Calculations on the reaction HfCp2Cl2 → Hf(C5H5)2Cl* + Cl* (HfCp2Cl2 = dichlorobis(cyclopentadienyl)hafnium) at a full inhibitor layer of aniline (bound by aniline → C6H6N* + ½ H2; 2.0 per nm²), less one molecule per cell, on clean W(110) (1.48 nm² cell) with r2SCAN+rVV10 yield a d_TS(Hf–Cl), reacting atoms of 3.72 Å, a d_TS(Hf–W), reacting atoms of 3.20 Å and a d_TS(Cl–W), reacting atoms of 2.57 Å.

Calculations on the reaction HfCp2Cl2 → Hf(C5H5)2Cl* + Cl* (HfCp2Cl2 = dichlorobis(cyclopentadienyl)hafnium) at a full inhibitor layer of bis(dimethylamino)dimethylsilane (bound by SiMe2(NMe2)2 → SiC6H17N2* + ½ H2; 1.9 per nm²) on clean Ru(0001) (1.57 nm² cell) with r2SCAN+rVV10 (remark: an unconfirmed saddle; its electronic state is in doubt; the inhibitors move aside, over an unknown barrier) yield a d_TS(Hf–Cl), reacting atoms of 3.54 Å and a d_TS(Cl–Ru), reacting atoms of 2.57 Å.

With r2SCAN+rVV10, we obtain for the reaction HfCl4 → HfCl3* + Cl* at a full inhibitor layer of butylphosphonic acid (bound by BuPO3H2 → PC4H10O3* + ½ H2; 5.9 per nm²), less one molecule per cell, on clean Mo(110) (1.54 nm² cell) (remark: an unconfirmed saddle; the reference layer relaxed to a lower form) a d_TS(Hf–Cl), reacting atoms of 3.29 Å and a d_TS(Cl–Mo), reacting atoms of 2.59 Å.

Calculations on the reaction HfCl4 → HfCl3* + Cl* at a full inhibitor layer of ethanol (bound by EtOH → C2H5O* + ½ H2; 4.7 per nm²) on clean Cu(111) (1.48 nm² cell) with r2SCAN+rVV10 (remark: includes a rearrangement of the surface; the inhibitors move aside, over an unknown barrier) yield a d_TS(Hf–Cl), reacting atoms of 3.36 Å and a d_TS(Cl–Cu), reacting atoms of 2.35 Å.